DFT results

According to optB88-vdW, NbMoSe2S2 (space group #6) (superlattice, 2/2 stacking) has an E_form of -1.0 eV atom⁻¹.

At the LDA level, ZrSnS2Se2 (space group #5) (superlattice, 1/1 stacking) (remark: doubtful: it includes the strain energy of another functional's geometry) shows an E_form of -0.7 eV atom⁻¹.

According to r2SCAN, PdPtGeSi (space group #26) (superlattice, 1/1 stacking) has an E_form of -0.5 eV atom⁻¹.

At the SevenNet-l3i5 (machine-learned potential) level, ordered Sn0.25Ge0.75 (space group #31) shows an E_form of 0.0 eV atom⁻¹.

At the PBE level, Fe2CoNiB4 (space group #6) (superlattice, 1/1 stacking) shows an E_form of -0.4 eV atom⁻¹.

At the PBE level, Cd2ZnSeSTe (space group #31) (superlattice, 2/2 stacking) shows an E_form of -0.6 eV atom⁻¹.

At the PBEsol level, CdHgZn2Se2Te2 (space group Pmm2) (1 + 1 superlattice) shows an E_form of -0.4 eV atom⁻¹.

According to r2SCAN, a 2D slab of ZrTe2 (remark: doubtful: it includes the strain energy of another functional's geometry) has an E_form of -1.0 eV atom⁻¹.

According to SevenNet-0 (machine-learned potential), Mn2NiCuBiSb (space group Pmm2) (1 + 1 superlattice) has an E_form of 0.0 eV atom⁻¹.

At the PET-OMat-S (machine-learned potential) level, Co4Mn2TiSb (space group #123) (superlattice, 1/1 stacking) shows an E_form of -0.2 eV atom⁻¹.

According to SevenNet-l3i5+D3(BJ) (machine-learned potential), a 2D slab of ordered GaSe0.5S0.5 has an E_form of -0.6 eV atom⁻¹.

According to PBEsol, Sc2V2AlGaAs2 (space group #6) (superlattice, 1/1 stacking) has an E_form of -0.5 eV atom⁻¹.